Computed values

Formula  Case  Functional  Remark  PAW-sphere p spin population of the atom [electrons]
monoclinic HfO2  nearest-neighbor C_O–Ta_Hf pair, charge 0, spin 1/2, on the O site with 4 Hf at a mean 2.20 Å, about C1 symmetry, nucleus: O with 3 Hf at 2.13 to 2.29 Å and 1 Ta at 2.26 Å, 2.62 Å from the atom with the most spin  HSE06  this charge is never the stable one  0.022